Formula	Case	Theory	Remark	In 3d XPS binding energy shift vs. the mean over In atoms in the defect-free film [eV]
InGaZnO4 in a low-density amorphous state at 5.53 g/cm³	In atom (neighbours O at 2.09, 2.16, 2.16, 2.18, 2.18 and 2.52 Å; nearest metal Ga at 3.06 Å), melt-quench model no. 6, without defects	HSE06 ΔSCF on r2SCAN geometries	not checked against measurements; a learned potential made the glass	-0.05